formula  space group  case  method  remark  result
Si-I  -  substitutional Re impurity (Re_Si), net spin 1 μB at charge 0 and 0 μB at charge -1  DFT (r2SCAN)  such values missed their lab check  free-to-bound emission linewidth at 0 K (electron capture in charge state 0) 0.10 eV; spectral width of the emission at T = 0 K (h⁺ capture, initial q = -1) 0.09 eV
m-HfO2  -  Sn dopant on a Hf site (Sn_Hf), net spin 1 μB at charge -1 and 0 μB at charge -2  DFT (r2SCAN)  one charge is never the lowest (negative U); the host also self-traps holes; such values missed their lab check  spectral width of the emission at T = 0 K (h⁺ capture, initial q = -2) 0.56 eV
HfO4Zr  Pc  Mn dopant on a Hf site (Mn_Hf), net spin 4 μB at charge -1 and 5 μB at charge -2  HISS  such values missed their lab check  free-to-bound emission linewidth at 0 K (electron capture in charge state -1) 0.68 eV
4H-CSi  -  Si-on-C antisite defect (Si_C), on the quasi-cubic site of C, net spin 1 μB at charge +1 and 0 μB at charge 0  DFT (r2SCAN)  such values missed their lab check  free-to-bound emission linewidth at 0 K (electron capture in charge state +1) 0.38 eV
wurtzite GaN  P63mc  Ti interstitial (Ti_i), net spin 0 μB at charge +4 and 1 μB at charge +3  HISS  an unsure charge correction; such values missed their lab check  free-to-bound emission linewidth at 0 K (electron capture in charge state +4) 0.50 eV
monoclinic Ga2O3  -  O vacancy (V_O), on the O site with 4 Ga neighbours at a mean 2.01 Å, net spin 0 μB at charge +2 and 1 μB at charge +1, in a metastable form at charge +1  hybrid DFT (HSE06)  one charge is never the lowest (negative U); the host also self-traps holes; such values missed their lab check  spectral width of the emission at T = 0 K (h⁺ capture, initial q = +1) 0.53 eV
alpha-Al2O3  -  O vacancy (V_O), net spin 0 μB at charge +2 and 1 μB at charge +1  DFT (r2SCAN)  such values missed their lab check  free-to-bound emission linewidth at 0 K (electron capture in charge state +2) 0.76 eV; spectral width of the emission at T = 0 K (h⁺ capture, initial q = +1) 0.75 eV
β-N4Si3  -  Si vacancy (V_Si), net spin 1 μB at charge -3 and 0 μB at charge -4  hybrid DFT (HSE06)  an unsure charge correction; such values missed their lab check  free-to-bound emission linewidth at 0 K (electron capture in charge state -3) 0.62 eV; spectral width of the emission at T = 0 K (h⁺ capture, initial q = -4) 0.55 eV
monoclinic O2Zr  -  Os dopant on a Zr site (Os_Zr), net spin 3 μB at charge +1 and 2 μB at charge 0  HISS  the host also self-traps holes; such values missed their lab check  spectral width of the emission at T = 0 K (h⁺ capture, initial q = 0) 0.56 eV
alpha-quartz O2Si  -  Se dopant on an O site (Se_O), net spin 1 μB at charge +1 and 0 μB at charge 0  DFT (r2SCAN)  such values missed their lab check  free-to-bound emission linewidth at 0 K (electron capture in charge state +1) 0.62 eV
diamond-cubic Ge  Fd-3m  substitutional Rh impurity (Rh_Ge), net spin 0 μB at charge +1 and 1 μB at charge 0  DD-r2SCAN  such values missed their lab check  spectral width of the emission at T = 0 K (h⁺ capture, initial q = 0) 0.08 eV
sinoite (N2OSi2)  -  Si vacancy (V_Si), net spin 1 μB at charge -3 and 0 μB at charge -4  DFT (r2SCAN)  an unsure charge correction; such values missed their lab check  free-to-bound emission linewidth at 0 K (electron capture in charge state -3) 0.59 eV; spectral width of the emission at T = 0 K (h⁺ capture, initial q = -4) 0.53 eV